Calculated properties

bare, distorted (100) surface of cubic TaN, surface Ta atom (bonded to 5 N, and to F of the adsorbate; 0.5 Å below the adsorbate-free surface's top heavy atom) beside reacted CH3F (split into CH3 (on Ta) and F (on Ta)), areal coverage of 0.65 per square nanometer; RPBE ΔSCF on r²SCAN+rVV10 geometries (remark: its lab check passed, but had no case like this; the thin slab distorts; the surface is metastable, as it has a lower form; the slab is probably too thin, so it may be 0.4 eV off; its calibration, in a metal, may not carry over; other products may be lower); Ta 4f7/2 core-level binding energy relative to E_F (calibrated against one experimental peak): 24.24 eV
bare Ta(110), surface Ta atom (bonded to H and 10 Ta, and to Br of the adsorbate; 0.1 Å above the adsorbate-free surface's top heavy atom) beside reacted HBr (split into Br (on Ta) and H (on Ta)), coverage 0.81 per nm²; PBEsol ΔSCF on r²SCAN+rVV10 geometries (remark: other products may be lower); Ta 4f7/2 core-level binding energy relative to E_F (calibrated against one experimental peak): 22.16 eV; Ta 4f7/2 relative binding energy (substrate line set to zero): 0.60 eV